Calculated properties

Within r2SCAN shifted to the HSE06 gap, orthorhombic ScSrAsO (Pmc2_1, #26) is found to have a long-wavelength index of refraction of 2.43, an electronic dielectric constant of 5.90, a n(589 nm) of 2.75, a Δn (long-wavelength limit) of 0.274, a refractive-index anisotropy at 589 nm of 0.422 and a direct absorption onset at α = 1 μm⁻¹ of 2.39 eV.
Pb8O3(B2O5)(BO3)2 (Aea2) was studied in r2SCAN shifted to the HSE06 gap, where its long-wavelength index of refraction equals 2.10, its electronic dielectric constant equals 4.41, its n(589 nm) equals 2.18, its Δn (long-wavelength limit) equals 0.039, its refractive-index anisotropy at 589 nm equals 0.045 and its reciprocal dispersive power equals 19.
monoclinic Hg3AgF7 (C2/m, #12) was studied in r2SCAN shifted to the HSE06 gap, where its long-wavelength index of refraction equals 1.75, its electronic dielectric constant equals 3.07, its n(589 nm) equals 1.81, its Δn (long-wavelength limit) equals 0.065, its refractive-index anisotropy at 589 nm equals 0.077 and its direct absorption onset at α = 1 μm⁻¹ equals 2.41 eV.
Within r2SCAN shifted to the HSE06 gap, monoclinic AuKP2 (C2/c, #15) is found to have a long-wavelength index of refraction of 2.78, an electronic dielectric constant of 7.71, a n(589 nm) of 3.14, a Δn (long-wavelength limit) of 0.685, a refractive-index anisotropy at 589 nm of 0.999 and a direct absorption onset at α = 1 μm⁻¹ of 1.63 eV.
cubic UGdEu2O6 (Fm-3m, #225) was studied in r2SCAN+U shifted to the HSE06 gap, where its long-wavelength index of refraction equals 2.01, its electronic dielectric constant equals 4.04, its n(589 nm) equals 2.06, its reciprocal dispersive power equals 25, its direct absorption onset at α = 1 μm⁻¹ equals 3.59 eV and its theoretical blueshift of the absorption onset from the bandgap equals 0.60 eV.
orthorhombic TmSeO3Cl (Pnma, #62) was studied in r2SCAN shifted to the HSE06 gap, where its long-wavelength index of refraction equals 1.79, its electronic dielectric constant equals 3.22, its n(589 nm) equals 1.82, its Δn (long-wavelength limit) equals 0.092, its refractive-index anisotropy at 589 nm equals 0.100 and its reciprocal dispersive power equals 42.
tetragonal CdAgRb2F6 (I4/mmm, #139) was studied in r2SCAN shifted to the HSE06 gap, where its long-wavelength index of refraction equals 1.67, its electronic dielectric constant equals 2.80, its n(589 nm) equals 1.82, its Δn (long-wavelength limit) equals 0.172, its refractive-index anisotropy at 589 nm equals 0.285 and its direct absorption onset at α = 1 μm⁻¹ equals 2.46 eV.
Within r2SCAN+rVV10 shifted to the HSE06 gap, CaYInCl6 (P-31c) is found to have a long-wavelength index of refraction of 1.79, an electronic dielectric constant of 3.19, a n(589 nm) of 1.83, a Δn (long-wavelength limit) of 0.009, a refractive-index anisotropy at 589 nm of 0.007 and a reciprocal dispersive power of 24.